First-principles data

isolated Ti atom on suspended pristine bilayer SiO2 (hexagonal) was studied in rev-vdW-DF2 on r²SCAN+rVV10 geometries (remark: the same calculation in r2SCAN+rVV10 missed its lab check), where its binding strength at the deepest site, measured from the isolated atom (positive if bound) equals 0.31 eV and its saddle-point energy for permeation relative to the free atom equals 0.19 eV.
Within RPBE on rescaled r²SCAN geometries, the Mo-S pair (Mo on Cu's site and S on Cu's site) in Cu (Fm-3m) (108-site supercell, 2.38 Å apart, on lattice sites 2.53 Å apart, sharing 4 host neighbours) (remark: the same calculation in r2SCAN missed its lab check on indium's pairs in Cu and Ag; the interaction reaches far, so further shells and periodic images may matter) is found to have a pair binding energy (positive when binding is favorable) of 0.338 eV.
Within RPBE on r²SCAN+rVV10 geometries, single Pt atom on a freestanding h-BN sheet, one layer thick, with one N atom removed (remark: the same calculation in r2SCAN+rVV10 missed its lab check) is found to have a binding strength at the deepest site, measured from the isolated atom (positive if bound) of 6.20 eV, a saddle-point energy for permeation relative to the free atom of -2.06 eV, an energy of the lowest-energy site referenced to the adatom on the pristine sheet of -5.17 eV and an energy change from an adatom on the pristine sheet to the transition state for crossing the sheet of -1.03 eV.
one vanadium atom on free-standing monolayer 1H-WS2 with one tungsten vacancy was studied in r²SCAN+rVV10 (remark: this method missed its lab check), where its binding strength at the deepest site, measured from the isolated atom (positive if bound) equals 11.83 eV, its saddle-point energy for permeation relative to the free atom equals -5.78 eV, its energy relative to bulk V at its deepest site equals -6.91 eV, its transition-state energy of through-layer migration, bulk vanadium as reference equals -0.87 eV, its energy of the lowest-energy site referenced to the adatom on the pristine sheet equals -9.88 eV and its energy change from an adatom on the pristine sheet to the transition state for crossing the sheet equals -3.84 eV.
Within HSE06+rVV10 on r²SCAN+rVV10 geometries, one Co atom on substrate-free graphene with a complex of one C vacancy and 3 N substitutionals on its rim sites (remark: the same calculation in r2SCAN+rVV10 missed its lab check) is found to have a binding strength at the deepest site, measured from the isolated atom (positive if bound) of 4.18 eV, a saddle-point energy for permeation relative to the free atom of -2.46 eV, an energy of the lowest-energy site referenced to the adatom on the pristine sheet of -3.91 eV and an energy change from an adatom on the pristine sheet to the transition state for crossing the sheet of -2.19 eV.
Within r²SCAN+rVV10, a lone W atom on free-standing graphene with a single C vacancy, strained by +4% biaxially (remark: this method missed its lab check) is found to have a binding strength at the deepest site, measured from the isolated atom (positive if bound) of 9.34 eV, a saddle-point energy for permeation relative to the free atom of -6.82 eV, an energy relative to bulk W at its deepest site of -0.98 eV, a transition-state energy of through-layer migration, bulk tungsten as reference of 1.54 eV, an energy of the lowest-energy site referenced to the adatom on the pristine sheet of -8.49 eV and an energy change from an adatom on the pristine sheet to the transition state for crossing the sheet of -5.97 eV.
Within r²SCAN+rVV10, one Ti atom on suspended single-layer 1T-TiS2 with a closest-spaced pair of V_S, one per face (remark: this method missed its lab check; includes a lasting relaxation of the sheet; the empty opening is metastable) is found to have a binding strength at the deepest site, measured from the isolated atom (positive if bound) of 5.16 eV, a saddle-point energy for permeation relative to the free atom of -4.12 eV, an energy relative to bulk Ti at its deepest site of -0.29 eV, a transition-state energy of through-layer migration, bulk titanium as reference of 0.75 eV, an energy of the lowest-energy site referenced to the adatom on the pristine sheet of 0.29 eV and an energy change from an adatom on the pristine sheet to the transition state for crossing the sheet of 1.32 eV.
The complex of substitutional Cu_Al with off-centre S_Al in aluminum (Fm-3m) (supercell of 108 sites, pair distance 3.11 Å, ideal sites 2.82 Å apart, no shared host neighbours, S with 3 neighbouring Al) was studied in RPBE on rescaled r²SCAN geometries (remark: the same calculation in r2SCAN missed its lab check on indium's pairs in Cu and Ag; takes r2SCAN's k-mesh correction, which is too large for this functional; may include binding to the vacancy beside S; may not be converged with the k-mesh), where its pair binding energy (positive when binding is favorable) equals 0.070 eV.
Within rev-vdW-DF2 on r²SCAN+rVV10 geometries, a single Ni adatom on free-standing monolayer h-BN with an H-terminated six-atom ring vacancy (6 rim atoms, one H each) (remark: the same calculation in r2SCAN+rVV10 missed its lab check; the atom pulls one of the sheet's from its place) is found to have a binding strength at the deepest site, measured from the isolated atom (positive if bound) of 1.82 eV, a saddle-point energy for permeation relative to the free atom of -1.25 eV, an energy of the lowest-energy site referenced to the adatom on the pristine sheet of -0.71 eV and an energy change from an adatom on the pristine sheet to the transition state for crossing the sheet of -0.14 eV.
Within rev-vdW-DF2 on r²SCAN+rVV10 geometries, Sn adatom on free-standing graphene with a 21.8° tilt grain boundary of pentagon-heptagon pairs (remark: the same calculation in r2SCAN+rVV10 missed its lab check) is found to have a binding strength at the deepest site, measured from the isolated atom (positive if bound) of 0.97 eV, a saddle-point energy for permeation relative to the free atom of 6.64 eV, an energy of the lowest-energy site referenced to the adatom on the pristine sheet of -0.50 eV and an energy change from an adatom on the pristine sheet to the transition state for crossing the sheet of 7.11 eV.
one Pd atom on free-standing graphene with a six-atom hole (one ring) whose 6 rim atoms are replaced by N was studied in r²SCAN+rVV10 (remark: this method missed its lab check), where its binding strength at the deepest site, measured from the isolated atom (positive if bound) equals 3.75 eV, its energy relative to bulk Pd at its deepest site equals 0.69 eV and its energy of the lowest-energy site referenced to the adatom on the pristine sheet equals -2.24 eV.
one Ti atom on suspended single-layer 1T-PtSe2 with a closest-spaced pair of V_Se, one per face was studied in RPBE on r²SCAN+rVV10 geometries (remark: the same calculation in r2SCAN+rVV10 missed its lab check; a lower state that displaces an atom of the sheet isn't counted), where its binding strength at the deepest site, measured from the isolated atom (positive if bound) equals 5.71 eV.
Within HSE06+rVV10 on r²SCAN+rVV10 geometries, one Cu atom on free-standing monolayer 1H-MoSe2 with a vacancy of one Mo and all its six Se neighbours (remark: the same calculation in r2SCAN+rVV10 missed its lab check; the empty opening is metastable) is found to have a binding strength at the deepest site, measured from the isolated atom (positive if bound) of 3.69 eV and an energy of the lowest-energy site referenced to the adatom on the pristine sheet of -2.43 eV.
Within r²SCAN+rVV10, one Na adatom on free-standing monolayer 1T-PtSe2 with one Pt vacancy (remark: this method missed its lab check; a much deeper state that heals the lattice may be missing) is found to have a binding strength at the deepest site, measured from the isolated atom (positive if bound) of 2.58 eV, an energy relative to bulk Na at its deepest site of -1.44 eV and an energy of the lowest-energy site referenced to the adatom on the pristine sheet of -0.87 eV.
Within RPBE on r²SCAN+rVV10 geometries, one Ni atom on free-standing pristine monolayer 1H-MoSe2 (remark: the same calculation in r2SCAN+rVV10 missed its lab check) is found to have a binding strength at the deepest site, measured from the isolated atom (positive if bound) of 2.26 eV and a saddle-point energy for permeation relative to the free atom of -0.56 eV.
Within r²SCAN+rVV10, one K atom on a free-standing pristine MoSe2 monolayer with the trigonal prismatic 1H structure (remark: this method missed its lab check) is found to have a binding strength at the deepest site, measured from the isolated atom (positive if bound) of 1.61 eV, a saddle-point energy for permeation relative to the free atom of 6.39 eV, an energy relative to bulk K at its deepest site of -0.69 eV and a transition-state energy of through-layer migration, bulk potassium as reference of 7.31 eV.
Within rev-vdW-DF2 on r²SCAN+rVV10 geometries, pristine monolayer hexagonal BN (h-BN), free-standing, with a single scandium atom on it (remark: the same calculation in r2SCAN+rVV10 missed its lab check) is found to have a binding strength at the deepest site, measured from the isolated atom (positive if bound) of 0.53 eV and a saddle-point energy for permeation relative to the free atom of 4.43 eV.
Within RPBE on r²SCAN+rVV10 geometries, one Ti atom on free-standing monolayer 1H-WSe2 with two neighbouring empty Se columns (remark: the same calculation in r2SCAN+rVV10 missed its lab check) is found to have a binding strength at the deepest site, measured from the isolated atom (positive if bound) of 4.45 eV, a saddle-point energy for permeation relative to the free atom of -3.19 eV, an energy of the lowest-energy site referenced to the adatom on the pristine sheet of -3.27 eV and an energy change from an adatom on the pristine sheet to the transition state for crossing the sheet of -2.01 eV.
single Pd atom on freestanding 1T-PtS2 monolayer with one S vacancy in the top S layer was studied in r²SCAN+rVV10 (remark: this method missed its lab check), where its binding strength at the deepest site, measured from the isolated atom (positive if bound) equals 4.76 eV, its saddle-point energy for permeation relative to the free atom equals -0.99 eV, its energy relative to bulk Pd at its deepest site equals -0.32 eV, its transition-state energy of through-layer migration, bulk palladium as reference equals 3.45 eV, its energy of the lowest-energy site referenced to the adatom on the pristine sheet equals -2.05 eV and its energy change from an adatom on the pristine sheet to the transition state for crossing the sheet equals 1.72 eV.
Sb adatom on free-standing DV-graphene with 4 rim C atoms exchanged for N was studied in RPBE on r²SCAN+rVV10 geometries (remark: the same calculation in r2SCAN+rVV10 missed its lab check), where its binding strength at the deepest site, measured from the isolated atom (positive if bound) equals 2.60 eV, its saddle-point energy for permeation relative to the free atom equals 0.70 eV, its energy of the lowest-energy site referenced to the adatom on the pristine sheet equals -2.69 eV and its energy change from an adatom on the pristine sheet to the transition state for crossing the sheet equals 0.61 eV.
one Na atom on suspended single-layer 1T-SnS2 with a closest-spaced pair of V_S, one per face was studied in RPBE on r²SCAN+rVV10 geometries (remark: the same calculation in r2SCAN+rVV10 missed its lab check; a site away from the opening is lower), where its binding strength at the deepest site, measured from the isolated atom (positive if bound) equals 1.86 eV and its energy of the lowest-energy site referenced to the adatom on the pristine sheet equals 0.12 eV.
one Cs atom on free-standing monolayer h-BN with a four-atom hole (one B and its three neighbours) was studied in rev-vdW-DF2 on r²SCAN+rVV10 geometries (remark: the same calculation in r2SCAN+rVV10 missed its lab check), where its binding strength at the deepest site, measured from the isolated atom (positive if bound) equals 0.88 eV, its saddle-point energy for permeation relative to the free atom equals 5.93 eV, its energy of the lowest-energy site referenced to the adatom on the pristine sheet equals -0.58 eV and its energy change from an adatom on the pristine sheet to the transition state for crossing the sheet equals 6.23 eV.
individual Y atom on a free-standing 1H-MoS2 monolayer in which O occupies one S site of the upper S plane was studied in r²SCAN+rVV10 (remark: this method missed its lab check), where its binding strength at the deepest site, measured from the isolated atom (positive if bound) equals 4.01 eV, its saddle-point energy for permeation relative to the free atom equals 0.92 eV, its energy relative to bulk Y at its deepest site equals 0.33 eV, its transition-state energy of through-layer migration, bulk yttrium as reference equals 5.25 eV, its energy of the lowest-energy site referenced to the adatom on the pristine sheet equals -1.37 eV and its energy change from an adatom on the pristine sheet to the transition state for crossing the sheet equals 3.56 eV.
individual Ti atom on a free-standing 1H-MoTe2 monolayer in which O occupies one Te site of the upper Te plane was studied in r²SCAN+rVV10 (remark: this method missed its lab check), where its binding strength at the deepest site, measured from the isolated atom (positive if bound) equals 5.19 eV, its saddle-point energy for permeation relative to the free atom equals -1.36 eV, its energy relative to bulk Ti at its deepest site equals -0.32 eV, its transition-state energy of through-layer migration, bulk titanium as reference equals 3.51 eV, its energy of the lowest-energy site referenced to the adatom on the pristine sheet equals -3.37 eV and its energy change from an adatom on the pristine sheet to the transition state for crossing the sheet equals 0.46 eV.